Simulation summary

Formula, Symmetry, Theory, Remark, Result
Li2TaVO6, R3, G0W0 from r2SCAN, -, bandgap calculated with G0W0 4.14 eV
Ca3SbAs, Pnma, r2SCAN+rVV10, -, average volume per atom 31.6 Å^3/atom
CdMgAs4, P21/c, r2SCAN meta-GGA, -, ΔHf -0.26 eV/atom
aluminum tantalate, Cmmm, PBE0, -, computed band gap 4.33 eV
CoRb2Te3O12, C2/m, r2SCAN+U, -, largest site-resolved magnetic moment 0.95 μB; volume magnetization μ0M 0.00 T; energy advantage of parallel spin alignment over the best alternative arrangement -1 meV per magnetic atom
Al3CoTi2, Pmm2, r2SCAN meta-GGA, the magnetic order is undecided, largest site-resolved magnetic moment 0.93 μB; volume magnetization μ0M 0.01 T; magnitude of the spin polarization at the Fermi level 5 %; energy advantage of parallel spin alignment over the best alternative arrangement -4 meV per magnetic atom
InBiSr2S5, Cmc21, r2SCAN+rVV10, -, net magnetization 0.00 μ_B/atom
PaNdO4, Fd-3m, r2SCAN meta-GGA, -, average volume per atom 13.8 Å^3/atom